## Ga2Al4As2PSb3 (Pm)
r²SCAN+D3(BJ) results
bulk modulus K: 67 GPa

## SnSiGe2 (P3m1), neutral Sn vacancy, 36-atom cell
LDA results
mean density of states in a window of roughly ±0.4 eV centred on EF: 0.206 states/eV per atom

## CrF2 (chromium fluoride) (P2_1/c), (010) face, 11.6 Å thick film
PBE results
remark: doubtful: it includes the strain energy of another functional's geometry
E_surf: 0.79 J/m^2

## ordered KCd0.5Zn0.5Bi (P-6m2), (11-20) face, 9.6 Å thick film
HSE06 results
CBM depth below vacuum: 3.01 eV

## SiGeN2O (Cc)
PBE results
enthalpy of formation: -1.08 eV atom⁻¹

## Si2CO2, Al(Si) in a sheet, sublattice concentration 1/8
SevenNet-l3i5 (machine-learned potential) results
substitutional energy: -0.87 eV

## intermetallic Ir2GaPb (P-6m2), (11-20) face, 3.9 Å thick film
PBE results
E_surf: 0.80 J/m^2

## intermetallic Fe2CoPd (P4/mmm), (110) face, 7.8 Å thick film
r2SCAN results
work function Φ: 4.62 eV

## La2Si3O9 (P6_3/m), neutral V(La), 28-atom simulation cell
PBE results
total spin moment per cell: 3 Bohr magnetons
largest atomic spin magnetic moment: 0.438 Bohr magnetons

## MoSi2-type Ti2Zn (I4/mmm), (001) surface, 10.7 Å film
PBEsol results
mean density of states in a window of roughly ±0.2 eV centred on EF: 1.355 states/eV per atom

## Ba3Zr2O7 (barium zirconium oxide) (I4/mmm), neutral V(Ba) (9-fold site), 24-atom supercell, referenced to the pure elements
LDA results
remark: doubtful: it includes the strain energy of another functional's geometry
formation energy: 9.55 eV

## Pb2MgSeTe2 (I4mm), (110) face, 9.4 Å thick film
PBE results
valence band maximum below the vacuum level: 4.51 eV

## beta-SiC, (110) face, film thickness: 9.2 Å, termination: H
r2SCAN results
valence band maximum below the vacuum level: 5.27 eV

## fcc Ir, (111) face, 6.7 Å thick film
PET-MAD-S 1.6 (machine-learned potential) results
E_surf: 2.46 J/m^2

## intermetallic MnFe2CoNi2 (P2/m)
PET-OMat-S (machine-learned potential) results
V/N: 11.7 Å3/atom

## BeCd2Te3 (beryllium cadmium telluride) (P3m1), I(Te) (next to 3 Be and 1 Cd), sublattice concentration 1/12
PBEsol results
substitutional energy: 0.68 eV

## BaAlSi (barium aluminum silicide) (P-6m2), La(Ba), sublattice concentration 1/8
r2SCAN results
mean density of states in a window of roughly ±0.4 eV centred on EF: 0.436 states/eV per atom

## beta-GaSe, Cl(Se), 1-in-16 doping, with +2.4% equibiaxial strain parallel to (0001)
SevenNet-l3i5+D3(BJ) (machine-learned potential) results
substitutional energy: -0.21 eV

## MgPb3I8 (P2/m), sheet, 1 layer
PBE+D3(BJ) results
harmonic average of the effective mass of holes over crystal directions: 1.932 m_0

## AuCu3-type LuGa3, (111) face, 12.0 Å thick film
SCAN results
work function Φ: 4.19 eV

## alpha-SnO (P4/nmm)
LDA results
enthalpy of formation: -1.51 eV atom⁻¹
observed: formation enthalpy = -286 kJ/mol (tetragonal)

## GeSi2N4 (Pm), In substituting for Ge (site 1 of 2), 1 in 4
PBE results
remark: doubtful: the moment doesn't fit the electron count, so bands are partly filled on this k-mesh
calculated widest band gap in the vicinity of the Fermi level: 3.079 eV
calculated HOMO-LUMO energy gap ΔEHL: 0.000 eV

## rutile HfO2 (P42/mnm), (001) surface, 8.1 Å film
PBE results
CBM depth below vacuum: 2.10 eV
observed: HfO2 (phase not stated): electron affinity = 2.5 eV

## ordered Ta0.5Nb0.5N (Pmc2_1), (010) face, 17.2 Å thick film
PBE results
calculated energy band gap: 0.00 eV